Calculated properties

compound	space group	case	measured	theory	remark	result
trigonal NbMo2	P-3m1, no. 164	(10-10) face, 11.6 Å thick layer	-	r²SCAN	-	density of states within about 0.2 eV of the Fermi energy 0.704 states/eV per atom
cubic SrB6	Pm-3m, no. 221	Na_{Sr}, 1 in every 8 substituted	-	r²SCAN	doubtful	energy of substitution 2.80 eV
trigonal TiSiC2	P3m1, no. 156	Fe_{Si} (site 4 of 4), 1 in every 12 substituted	-	PBEsol	-	total magnetization of the cell 4 μB; largest atomic spin magnetic moment 2.577 μB
monoclinic KAg3Se2	C2/m, no. 12	neutral V_{Ag} (next to 7 Ag and 3 Se), 36-atom supercell	-	PBE	-	mean outward NN displacement Δr around the defect -0.081 Å; maximum change in position of a host atom 0.619 Å
rhombohedral Nb2CN	R-3m, no. 166	(11-20) face, 4.7 Å thick layer	-	PBE	-	density of states within about 0.2 eV of the Fermi energy 0.549 states/eV per atom
Cr2ICl2Br3	-	two-dimensional structure	-	r²SCAN	doubtful: the cell and its end members may not have kept one structure	enthalpy of mixing from the two-dimensional end members Cr2Cl3Br3 and Cr2I3Br3 of the same structure type -2.983 meV/atom
InGa5S6	-	two-dimensional structure	-	HSE06@PBE	doubtful	electron affinity χ 3.75 eV
hcp Fe	-	(10-10) face, 12.8 Å thick layer	Fe (Im-3m): work function = 4.31 eV (average of many determinations)	PBE	doubtful	work function Φ 4.82 eV
cubic CsRbSnCl6	F-43m, no. 216	-	-	SevenNet-0 (machine-learned potential)	-	aggregate shear-wave velocity V_S 0.938 km/s; Debye temperature from elastic constants 97.46 K
Cu3Al2	C2/m	(100) surface, 7.1 Å film	-	PBE	doubtful: it includes the strain energy of another functional's geometry	γ_surf 1.39 J/m2
rhombohedral InAlPSb	R3m, no. 160	(11-20) face, 8.6 Å thick layer	-	PBE+D3(BJ)	-	ionisation energy 5.06 eV
NaBiTi2O6	R3	Nb substituting for Ti (6-fold site), 12.5% Nb	-	PBEsol	doubtful	total magnetization of the cell 0.257 μB; largest atomic spin magnetic moment 0.047 μB
ScIn3Te4	-	(100) film, about 8 Å thick	-	HSE06	-	ionisation energy 5.25 eV
monoclinic YScTa2O8	P2, no. 3	-	-	PBE	-	bulk elastic modulus 149 GPa
GeSi2	P-3m1	-	-	PBEsol	-	a-axis lattice constant 3.905 Å; c 9.540 Å
rhombohedral KRb2Au3Sb2	R-3m, no. 166	-	-	PET-MAD-S 1.6 (machine-learned potential)	-	G_VRH 6.23 GPa; Hill-averaged Young's modulus 17.06 GPa; C11 32.53 GPa; C12 14.21 GPa; C13 14.53 GPa; C33 45.27 GPa